Calculated properties

compound; symmetry; case; method; remark; result
S at the (21-31) twin boundary in hcp Ru; -; one solute atom per 0.93 nm²; RPBE; only its sign in r2SCAN was checked against measurements; Rice-Wang embrittlement energy per solute atom, signed negative for embrittlers and positive for cohesion enhancers, solute at its lowest-energy site on either fracture surface -2.60 eV
amorphous indium zinc oxide with an atomic In:Zn ratio of 1:5; -; "O atom (bonded to 4 Zn; 3.88 Å from the defect) at interstitial H (charge -1; as a hydroxyl; nearest metals Zn at 2.4 Å, Zn at 2.6 Å, Zn at 2.7 Å, Zn at 2.9 Å and Zn at 3.0 Å)"; HSE06 on r²SCAN geometries; "such values missed their lab check; a learned potential made the glass; it may ionize in a larger cell; metals trap two of the electrons, and in HSE06 such forms are almost never as stable as charge +1"; ¹⁷O quadrupole coupling constant (C_Q) -2.00 MHz
Zn on Si's site near the interface of amorphous SiO2 on amorphous InGaZnO4 (model 2); -; at a depth of 5.7 Å in amorphous SiO2 from interface 2, 4-fold coordinated by O; HSE; one site in one model; "net spin moment of the cell at charge -1 1 μB; shortest bond distance from the Zn atom, to a neighbouring O, charge state -1 1.862 Å; atomic charge of Zn in the intrinsic atomic orbital basis, charge state -1 1.55 e; maximum on-site spin moment from Hirshfeld partitioning, on O, charge state -1 0.47 μB"
amorphous In-Ga oxide (In:Ga = 3:1); -; "O atom (bonded to 3 In; 3.93 Å from the defect) at interstitial H (charge -1; as a hydroxyl; nearest metals In at 2.5 Å, In at 2.5 Å, In at 2.8 Å, In at 3.0 Å and In at 3.3 Å)"; r²SCAN; "not checked against measurements; a learned potential made the glass; it may ionize in a larger cell; metals trap two of the electrons, and in HSE06 such forms are almost never as stable as charge +1; includes a lasting rearrangement of the glass; without the cell's charged background, about 0.2 eV higher per unit of positive charge; with the core hole its sign may differ"; "initial-state O 1s binding energy relative to the average for oxygen in the defect-free film -0.76 eV; initial-state ΔBE(O 1s) vs. the same atom without the defect 0.00 eV"
β-Si3N4(0001) with 6.0 NH2 and 6.0 NH per nm²; -; band of the symmetric N-H stretch of weakly hydrogen-bonded NH2 bonded to Si (3 modes per cell) at the reacting site before the step N-H* + Ru(EtCp)(dmpd) → N-Ru(EtCp)* + Hdmpd (dmpd = 2,4-dimethylpentadienyl), 1.5 nm² cell; rev-vdW-DF2; such values missed their lab check in r2SCAN+rVV10; intensity-weighted ⟨ν̃_harm⟩ 3391 1/cm
amorphous In-Ga-Zn oxide (In:Ga:Zn = 2:1:1); -; "O atom (of a hydroxyl; neighbours In at 2.10 Å (which has 5 O), In at 2.17 Å (5 O), In at 2.27 Å (6 O); H at 0.997 Å; 1.0 Å from the defect) at interstitial H (charge +1; as a hydroxyl; nearest metals In at 2.4 Å, In at 2.5 Å, Ga at 2.6 Å, In at 2.8 Å and In at 3.0 Å)"; r²SCAN with half a core hole; "such values missed their lab check; a learned potential made the glass"; "O K-edge NEXAFS onset shift referenced to the same atom without the defect 2.17 eV; O K-edge absorption centroid shift relative to the same atom without the defect 1.51 eV"
Si vacancy on the Si/W-terminated (110) surface of C11b WSi2; -; ideal bulk-truncated surface; r²SCAN; "not checked against measurements; this ideal face wouldn't be stable in equilibrium"; "Vineyard attempt frequency along [-110] 9.4 THz; absolute value of the imaginary vibrational frequency at the transition state, along [-110] 1.3 THz"
oxidation of GeH2(OH)-SiH3 (cluster model of SiGe) at the Ge-Si bond by CH₃CO₃H in the presence of HF in water; -; 1 mol dm⁻³ preassociated etchant, 3 further water molecules treated explicitly, oxidation in more than one elementary step; ωB97M-V/C-PCM//B3LYP-D4; "this method missed its lab check; the change with temperature is unreliable; ωB97M-V's barriers for Ge and SiGe are far above those from measured etch rates"; log10 k (Eyring, per bond, k in s⁻¹, 80 °C, 1 M preassociated etchant) -3.1
otherwise clean AlAs(110); -; reaction CH3* + H* → CH4(g) (recombinative desorption) at two bonded surface atoms (Al-CH3 and As-H), lateral cell size 1.36 nm²; transition-state theory on r²SCAN+rVV10; "this method missed its lab check on barriers; a higher saddle may lie on the way"; "decadic logarithm of the unimolecular rate constant in s⁻¹ for barrier crossing at 400 °C 3.1; decadic logarithm of the unimolecular rate constant in s⁻¹ for barrier crossing at 550 °C 4.8; decadic logarithm of the unimolecular rate constant in s⁻¹ for barrier crossing at 700 °C 6.1"
the transition state of the gas-phase ligand exchange W(CH3)6 + AlH3 → WH(CH3)5 + AlH2(CH3); -; singlet path, step 1 of 2; ωB97X-V; -; "r_W–C (bond cleaved in the reaction) 2.18 Å; Mayer bond order (MBO) of the W–C bond cleaved during the reaction 0.96; r_Al–H (bond cleaved in the reaction) 1.59 Å; Mayer bond order (MBO) of the Al–H bond cleaved during the reaction 0.86; r(W–H) for the bond made in the reaction 3.07 Å; W-H Mayer bond order (bond formed by the reaction) 0.12"
hydroxylated monoclinic ZrO2(-111), with 4.5 bridging OH per nm²; -; "surface Zr atom (bonded to 7 O and H; 1.2 Å below the adsorbate-free surface's top heavy atom) beside intact adsorbed SiH2(NHtBu)2, coverage 0.75 per nm²"; PBEsol ΔSCF on r²SCAN+rVV10 geometries; "its lab check passed, but had no case like this; its calibration, in a metal, may not carry over; a bond of the surface opens; less sure for a transition metal in a compound"; Zr 3d5/2 binding energy (referenced to the vacuum level of the adsorbate-free surface, calibrated to one measured line) 186.08 eV
ruthenium monosilicide; Pm-3m; Ti_{Ru} center; r²SCAN; -; "q_Bader(Ti) 1.17 e; local magnetic moment on Ti 1.07 μB; defect relaxation volume 3.8 Å³; closest Ti-Si contact 2.56 Å; closest Ti-Ru contact 2.94 Å"
reactant complex of the gas-phase abstraction Ni(tmeda)Cl2 + F → Ni(CH3N(CH3)CH2CHN(CH3)CH3)Cl2 + HF; -; "doublet; tmeda: tetramethylethylenediamine"; ωB97X-D3(BJ); spin-contaminated; "r_C–H (bond cleaved in the reaction) 1.10 Å; Mayer bond order (MBO) of the C–H bond cleaved during the reaction 0.91; r(F–H) for the bond made in the reaction 2.33 Å; F-H Mayer bond order (bond formed by the reaction) 0.00"
In2O3 with an amorphous structure; -; O atom (bonded to 3 In at 2.06 to 2.13 Å), defect-free, melt-quenched sample 6; r²SCAN with semicore states; "such values missed their lab check; a learned potential made the glass"; ¹⁷O quadrupole coupling constant (C_Q) 3.28 MHz
reaction MoF6(g) + 3/2 H2(g) + NH3(g) → MoN(s) + 6 HF(g); -; -; rev-vdW-DF2; this method missed its lab check, putting depositions too far uphill; "electronic contribution to the reaction energy 1.14 eV; ΔG at 200 °C with each gas at 1 bar -0.49 eV; ΔG at 300 °C with each gas at 1 bar -0.84 eV; ΔG at 400 °C with each gas at 1 bar -1.19 eV"
bare TiN(100) surface; -; ordered monolayer of the alcohol C12H26O (R-OH → RO* + ½ H2, R = dodecyl); optB88-vdW on rev-vdW-DF2 geometries; "not checked against measurements; a small difference, which magnifies errors"; "energy change per molecule added on taking the packing density from 3.20 to 3.74 per nm² (negative if energy is released) -2.8 eV; energy change per molecule added on taking the packing density from 3.74 to 4.48 per nm² (negative if energy is released) -2.8 eV"
a-InGaZnO (In:Ga:Zn = 4:1:1); -; "O atom (bonded to 2 In and 1 Ga; 2.68 Å from the defect) at interstitial H (charge -1; as a hydroxyl; nearest metals In at 2.4 Å, Ga at 2.5 Å, In at 2.5 Å, In at 2.6 Å and Zn at 2.7 Å)"; LAK on r²SCAN geometries; "such values missed their lab check; a learned potential made the glass; it may ionize in a larger cell; metals trap two of the electrons, and in HSE06 such forms are almost never as stable as charge +1; includes a lasting rearrangement of the glass"; ¹⁷O quadrupole coupling constant (C_Q) 3.87 MHz
aqueous acid–base equilibrium [B(C3H3O4)(OH)2(H2O)] ⇌ [B(C3H2O4)(OH)2]⁻ + H⁺ + H2O; -; ligand, in any protonation state: malonate; r²SCAN-D4/SMD//B3LYP-D4 with 12 explicit outer waters; "the same calculation in ωB97M-V/SMD missed its lab check; the method's mean absolute error on like measurements is 2.6 log units"; ionisation constant pKa at 25 °C -3.4
cubic Sc2O3; Ia-3; La migration by the interstitial mechanism, path: the lowest for long-range travel, charge +3; r²SCAN; "a rival form or path lies close; not checked against measurements"; "ΔP_min, lowest principal value of the transition-state elastic dipole tensor less the orientational average of the ground-state one (P > 0 for expansion) 2.4 eV; middle principal value of the elastic dipole difference between the transition state and the orientational average of the ground state, positive for expansion 8.7 eV; max. principal value of the migration dipole tensor, transition state minus orientational average of the ground state (> 0 for expansion) 12.6 eV"
BAs (space group F-43m) doped with Ge to 2.3×10²¹ cm⁻³ (6.25% substitution of B); -; neutral dopants on a regular lattice, r2SCAN cell of the dopant-free crystal, SOC off; HSE06 on r²SCAN geometries; "not checked against measurements; the Fermi level is uncertain"; E_F relative to the CB edge 0.453 eV
decomposition of adsorbed MoOCl4 to adsorbed MoCl4 and adsorbed O on silicon-terminated tetragonal MoSi2(112) with 16.9 extra silicon atoms preadsorbed per square nanometer; -; lateral cell area: 1.24 nm²; r²SCAN+rVV10//rev-vdW-DF2; "the same calculation in rev-vdW-DF2 missed its lab check on clean surfaces' barriers; the surface itself rearranges; the layer rearranges into a lower form than its reference; the layer has a lower arrangement that the search missed; counts from the reactant's rearranged layer; only an estimate, as no saddle converged"; "activation barrier relative to the adsorbed reactant 0.17 eV; reverse barrier height, E_b,rev, from products at infinite separation on the surface 1.59 eV"
a single Mo adatom on Au(111) under 1.5% of biaxial tension; -; -; GGA-PBEsol; the same calculation in r2SCAN+rVV10 missed its lab check on metal adatoms; adsorption energy relative to the free atom (negative = bound) -2.991 eV
single Os adatom on clean RuAl(110); -; -; r²SCAN+rVV10; "this method missed its lab check on barriers; the program warned about an electronic state; the slab's magnetism may be an artefact"; hopping diffusion barrier E_hop along the lowest-barrier direction 1.065 eV
Si-Ge bond breaking by HF(aq) in SiGe modeled as a SiH2(GeH3)-GeH3 cluster; -; no extra explicit H2O, [etchant] = 1 M, direct route, no adduct; ωB97M-V/SMD//B3LYP-D4; "this method missed its lab check; ωB97M-V's barriers for Ge and SiGe are far above those from measured etch rates"; "gas-phase electronic energy component of the Gibbs free energy of activation at 25 °C 196.5 kJ/mol; solvation part of ΔG_act (continuum model, T = 25 °C) -33.9 kJ/mol; zero-point energy contribution to the Gibbs free energy of activation at 25 °C -3.3 kJ/mol; thermal enthalpy correction to ΔG‡ (excluding ZPE) at 25 °C -1.4 kJ/mol; activation entropy term −TΔS‡ at 25 °C 30.0 kJ/mol"